DFT results

| Crystal | Space group | System | Method | Remark | Result |
|---|---|---|---|---|---|
| TaAl | P63/mmc | (10-10) slab, film thickness 12.6 Å | HISS | - | work function Φ 4.44 eV |
| Mg2RhAl4Ge2 | C2/m | Zn atom occupying an Al lattice site, 1 in every 16 substituted | HSE12s | - | electronic DOS in a window of about ±0.4 eV centered on the Fermi energy 0.153 states/eV per atom |
| Hf2AlGe4 | P-4m2 | - | r2SCAN-L | doubtful: it includes the strain energy of another functional's geometry | E_form -0.31 eV/atom |
| PtAg3 | R-3m | (11-20) slab, film thickness 7.0 Å | HISS | - | work function Φ 4.29 eV |
| GdBi2O4Cl | P4/mmm | biaxially strained by -3% in the (001) plane | r2SCAN meta-GGA | - | maximum local spin moment 6.874 μ_B |
| hexagonal delafossite YCuO2 | - | Hg atom occupying a Cu lattice site, 1 in every 8 substituted | HSE06 hybrid DFT | - | lattice parameter a 3.524 Å; unit-cell edge length c 11.62 Å; average distance from the impurity site to the 2 nearest atoms 2.190 Å; volume change per atom 1.917 % |
| Pb5Sn2S7 | P-1 | - | PET-OMat-S (machine-learned potential) | - | E_form -0.51 eV/atom |
| ZrPbO4 | I41/a | - | WC | doubtful: it includes the strain energy of another functional's geometry | E_form -2.18 eV/atom |